{"formula": "NiPd2Sb4", "sg": "C2/m, #12", "xc": "r²SCAN", "worst-axis resistivity scaling figure of merit ρ0 × λ [×10⁻¹⁶ Ω m²]": 18.3}
{"formula": "Cm4NiRh3", "sg": "Pmm2, #25", "xc": "r²SCAN", "worst-axis resistivity scaling figure of merit ρ0 × λ [×10⁻¹⁶ Ω m²]": 28.1}
{"formula": "Y3In2Ga2", "sg": "C2/m", "xc": "r²SCAN", "worst-axis resistivity scaling figure of merit ρ0 × λ [×10⁻¹⁶ Ω m²]": 26.9, "transport spin polarization Pt [%]": 11}
{"formula": "Y4PdSn3", "sg": "Pmm2", "xc": "r²SCAN", "worst-axis resistivity scaling figure of merit ρ0 × λ [×10⁻¹⁶ Ω m²]": 52.1}
{"formula": "YFeB2", "sg": "Pnma, #62", "xc": "r²SCAN", "worst-axis resistivity scaling figure of merit ρ0 × λ [×10⁻¹⁶ Ω m²]": 105}
{"formula": "LiLaBi2", "sg": "P4/nmm, #129", "xc": "r2SCAN+rVV10", "worst-axis resistivity scaling figure of merit ρ0 × λ [×10⁻¹⁶ Ω m²]": 157}
{"formula": "SrSn8", "sg": "I4/mmm", "xc": "r²SCAN", "worst-axis resistivity scaling figure of merit ρ0 × λ [×10⁻¹⁶ Ω m²]": 15.5}
{"formula": "Sc3Cu2Ga", "sg": "P-3m1, #164", "xc": "r²SCAN", "worst-axis resistivity scaling figure of merit ρ0 × λ [×10⁻¹⁶ Ω m²]": 14.8}
{"formula": "Ag5In", "sg": "Cmmm, #65", "xc": "r²SCAN", "worst-axis resistivity scaling figure of merit ρ0 × λ [×10⁻¹⁶ Ω m²]": 10.8}
{"formula": "NiCu3", "sg": "Pmmn, #59", "xc": "r²SCAN", "worst-axis resistivity scaling figure of merit ρ0 × λ [×10⁻¹⁶ Ω m²]": 10.3}
{"formula": "CaAuSb", "sg": "R3m", "xc": "r2SCAN+rVV10", "worst-axis resistivity scaling figure of merit ρ0 × λ [×10⁻¹⁶ Ω m²]": 96.8}
{"formula": "Ba2Ag3Sn", "sg": "Fmmm, #69", "xc": "r²SCAN", "worst-axis resistivity scaling figure of merit ρ0 × λ [×10⁻¹⁶ Ω m²]": 120}
{"formula": "Y12Cu5Sn", "sg": "Immm", "xc": "r²SCAN", "worst-axis resistivity scaling figure of merit ρ0 × λ [×10⁻¹⁶ Ω m²]": 53.7, "transport spin polarization Pt [%]": 22}
{"formula": "Pt2GaGe", "sg": "P21/m, #11", "xc": "r²SCAN", "worst-axis resistivity scaling figure of merit ρ0 × λ [×10⁻¹⁶ Ω m²]": 50.2}
{"formula": "Ba3SrPt3", "sg": "R-3, #148", "xc": "r²SCAN", "worst-axis resistivity scaling figure of merit ρ0 × λ [×10⁻¹⁶ Ω m²]": 73.0, "transport spin polarization Pt [%]": 15}
{"formula": "SrIrCu2", "sg": "R3m, #160", "xc": "r²SCAN", "worst-axis resistivity scaling figure of merit ρ0 × λ [×10⁻¹⁶ Ω m²]": 49.2}
{"formula": "Ac3Pt4Si2", "sg": "C2/m", "xc": "r²SCAN", "worst-axis resistivity scaling figure of merit ρ0 × λ [×10⁻¹⁶ Ω m²]": 34.8}
{"formula": "TaNiCu", "sg": "P-6m2", "xc": "r²SCAN", "worst-axis resistivity scaling figure of merit ρ0 × λ [×10⁻¹⁶ Ω m²]": 8.89}
{"formula": "RbV3F9", "sg": "P6/mmm", "xc": "r2SCAN+U", "worst-axis resistivity scaling figure of merit ρ0 × λ [×10⁻¹⁶ Ω m²]": 184, "transport spin polarization Pt [%]": 100}
{"formula": "La3Mg7Ag4", "sg": "C2/m, #12", "xc": "r²SCAN", "worst-axis resistivity scaling figure of merit ρ0 × λ [×10⁻¹⁶ Ω m²]": 32.7}
{"formula": "FePd5S", "sg": "P4/mmm", "xc": "r²SCAN", "worst-axis resistivity scaling figure of merit ρ0 × λ [×10⁻¹⁶ Ω m²]": 38.3}
{"formula": "TiRhGe", "sg": "Pnma", "xc": "r²SCAN", "worst-axis resistivity scaling figure of merit ρ0 × λ [×10⁻¹⁶ Ω m²]": 22.5}
{"formula": "Y3RhPd2In3", "sg": "P-62m, #189", "xc": "r²SCAN", "worst-axis resistivity scaling figure of merit ρ0 × λ [×10⁻¹⁶ Ω m²]": 18.4}
{"formula": "Sc3TaRh12", "sg": "P4/mmm", "xc": "r²SCAN", "worst-axis resistivity scaling figure of merit ρ0 × λ [×10⁻¹⁶ Ω m²]": 10.8}